Calculated properties

- 3.8 HCl/nm² adsorbed on hydroxylated monoclinic HfO2(001) with an initial bridging-OH coverage of 7.6 nm⁻², periodic surface cell, 1.05 nm² in area: r2SCAN+rVV10 (remark: from a provisional projection) mean Cl-Hf ICOHP (added Cl bonded to 1 Hf) -3.62 eV, mean Cl-Hf bond order ICOBI (added Cl bonded to 1 Hf) 0.57